compound & space group & method & net magnetization [μB/atom] \\
\hline
BeGa2O4 & P21/m & r2SCAN meta-GGA & 0.00 \\